Calculated properties

Q: What does DFT (PBEsol) give for rhombohedral In5N2As2Sb (space group R3m)?
A: The formation energy from the elements is 0.2 eV per atom.

Task: estimate the r2SCAN meta-GGA result for antiperovskite Sc3InN.
Answer: formation energy from the elements -1.3 eV per atom

Task: estimate the WC result for tetragonal MnNiGe4 (space group P4/mmm) (remark: doubtful: it includes the strain energy of another functional's geometry).
Answer: formation energy from the elements 0.0 eV per atom

Task: estimate the DFT (PBEsol) result for trigonal Sr6SbP5 (space group P31m).
Answer: formation energy from the elements -1.0 eV per atom

Q: What does DFT-LDA give for Sn2VMo2Te10 (space group P-3m1) (remark: doubtful: it includes the strain energy of another functional's geometry)?
A: The formation energy from the elements is 0.0 eV per atom.

Q: What does r2SCAN meta-GGA give for orthorhombic SnGe2SSe2 (space group Imm2)?
A: The formation energy from the elements is -0.2 eV per atom.

Q: What does PET-OMat-S (machine-learned potential) give for monoclinic Hf2V (space group C2/m)?
A: The formation energy from the elements is 0.1 eV per atom.

Q: What does HSE06 hybrid DFT give for monoclinic MgPbZn2Se2S2 (space group Cm)?
A: The formation energy from the elements is -0.8 eV per atom.

Task: estimate the mBEEF result for monoclinic Fe2Au6Ni (space group C2/m) (remark: doubtful: it includes the strain energy of another functional's geometry).
Answer: formation energy from the elements 0.0 eV per atom

Q: What does DFT-LDA give for tetragonal Ti4FeRh (space group P4/mmm) (remark: doubtful: it includes the strain energy of another functional's geometry)?
A: The formation energy from the elements is -0.5 eV per atom.

Task: estimate the DFT (PBEsol) result for tetragonal Ti2PtNiCu2Al2 (space group P-4m2).
Answer: formation energy from the elements -0.6 eV per atom

Task: estimate the r2SCAN+rVV10 result for orthorhombic Ir4SiGe (space group Pmn2_1).
Answer: formation energy from the elements -0.3 eV per atom

Q: What does MACE-MPA-0+D3(BJ) (machine-learned potential) give for tetragonal BiPOS2 (space group P4/nmm)?
A: The formation energy from the elements is -0.6 eV per atom.

Task: estimate the r2SCAN meta-GGA result for trigonal Ba6W3O14 (space group P3).
Answer: formation energy from the elements -2.7 eV per atom

Q: What does DFT (PBEsol) give for tetragonal Fe6MnGe (space group P4/mmm)?
A: The formation energy from the elements is 0.0 eV per atom.

Task: estimate the r2SCAN meta-GGA result for CdSn3Se4 (space group R-3m) (R3m order with 25% unlike pairs).
Answer: formation energy from the elements -0.5 eV per atom

Task: estimate the DFT (PBEsol) result for orthorhombic Ti2Cl3Br3 (space group Amm2) (remark: doubtful: it includes the strain energy of another functional's geometry).
Answer: formation energy from the elements -1.6 eV per atom

Q: What does HSE06+D3(BJ) give for monoclinic TiAsSe4 (space group P2/m) (remark: doubtful: it includes the strain energy of another functional's geometry)?
A: The formation energy from the elements is -0.6 eV per atom.

Q: What does DFT (PBEsol) give for orthorhombic CaCu2SiSe3Te (space group Ama2)?
A: The formation energy from the elements is -0.6 eV per atom.

Task: estimate the r2SCAN+rVV10 result for trigonal Pt5Se6Te4 (space group P-3m1).
Answer: formation energy from the elements -0.4 eV per atom

Q: What does MACE-MPA-0 (machine-learned potential) give for rhombohedral Mg3Ru2In2 (space group R-3m)?
A: The formation energy from the elements is -0.1 eV per atom.

Q: What does r2SCAN meta-GGA give for tetragonal Ti5Cu4Al (space group P4/mmm)?
A: The formation energy from the elements is -0.1 eV per atom.

Q: What does DFT (PBEsol) give for MgLa2Co2 (space group Cmmm)?
A: The formation energy from the elements is -0.1 eV per atom.

Q: What does DFT (PBEsol) give for trigonal Sn3Bi2Se6 (space group P-31m)?
A: The formation energy from the elements is -0.4 eV per atom.